Ca4O(PO4)2 (P21) by DFT (r2SCAN) -> C46 1.5 GPa
MgSiAsP (I2_12_12_1, orthorhombic), holes by r²SCAN+SOC -> Seebeck coefficient (1e+18 cm⁻³ doping, 300 K) 415 μV K⁻¹, Seebeck coefficient (1e+19 cm⁻³ doping, 300 K) 238 μV K⁻¹, Seebeck coefficient (1e+20 cm⁻³ doping, 300 K) 144 μV K⁻¹, Seebeck coefficient (1e+21 cm⁻³ doping, 300 K) 83 μV K⁻¹